Computed values

Q: What does HSE06-D3(BJ)//r²SCAN+rVV10 give for the reaction O-SiMe2Cl* + H2O → O-SiMe2(OH)* + HCl (co-reactant's ligand exchange; following O-H* + SiMe2Cl2 → O-SiMe2Cl* + HCl; the grafted Si is bonded to one O of the surface) on a-SiO$_2$ at a surface coverage of 4.1 OH/nm² (cell area 1.45 nm²) (remark: one patch of a glass that a learned potential made)?
A: The post-reaction slab LUMO (vs. vacuum, any volatile product removed) is -1.45 eV.